DFT results

| Formula | Symmetry | Functional | Result |
|---|---|---|---|
| NbCu3SeS3 | R3m, #160 | r2SCAN meta-GGA | powder d_eff 7.93 pm/V; maximum second-order NLO coefficient d for co-polarized fundamental and SH waves 10.9 pm/V; Miller coefficient 0.052 pm/V |
| Mg4P6ON12 | I-43m, #217 | r2SCAN meta-GGA | powder d_eff 2.22 pm/V; maximum second-order NLO coefficient d for co-polarized fundamental and SH waves 3.04 pm/V; refractive index 1.907; Miller coefficient 0.121 pm/V |
| ordered Mg0.5Zn0.5S | R3m, #160 | r2SCAN meta-GGA | powder d_eff 4.39 pm/V; maximum second-order NLO coefficient d for co-polarized fundamental and SH waves 6.54 pm/V; Miller coefficient 0.098 pm/V |
| TiBaTeO6 | P312, #149 | r2SCAN meta-GGA | powder d_eff 2.56 pm/V; maximum second-order NLO coefficient d for co-polarized fundamental and SH waves 3.71 pm/V; Miller coefficient 0.130 pm/V |
| Y3LaO6 | C2, #5 | r2SCAN meta-GGA | powder d_eff 0.36 pm/V; maximum second-order NLO coefficient d for co-polarized fundamental and SH waves 0.62 pm/V; Miller coefficient 0.016 pm/V |
| MgAg2SiSe4 | I-42m, #121 | r2SCAN meta-GGA | powder d_eff 8.30 pm/V; maximum second-order NLO coefficient d for co-polarized fundamental and SH waves 11.3 pm/V; Miller coefficient 0.057 pm/V |
| NbMgLaCaO6 | Cm, #8 | r2SCAN meta-GGA | powder d_eff 2.37 pm/V; maximum second-order NLO coefficient d for co-polarized fundamental and SH waves 3.80 pm/V; Miller coefficient 0.062 pm/V |
| Sm3Si6N11 | P4bm, #100 | r2SCAN meta-GGA | powder d_eff 3.54 pm/V; maximum second-order NLO coefficient d for co-polarized fundamental and SH waves 3.92 pm/V; Miller coefficient 0.056 pm/V |